Simulation summary

crystal	space group	system	theory	remark	d<sub>min</sub>(Ir-Ir) at the first peak of stress, over neighbour pairs of the unstrained structure [Å]	longest Ir–Ir separation at the first stress peak, for pairs that are neighbours in the unstrained lattice [Å]
Ir	Fm-3m, no. 225	under uniaxial compression along [110], all other stress components relaxed	r²SCAN	past the first instability in r2SCAN	2.24	2.81